DFT results

Crystal; Functional; Remark; Thermochemical threshold energy at 0 K [eV]
gas-phase dissociative ionization e⁻ + TiCpMe3 → TiMe3 + Cp⁺ + 2 e⁻; ωB97M-V//ωB97X-D3(BJ); not checked against measurements; 11.97
I-loss channel forming SiClI⁻ in DEA to gaseous SiClI2; ωB97M-V//ωB97X-D3(BJ); not checked against measurements; -0.14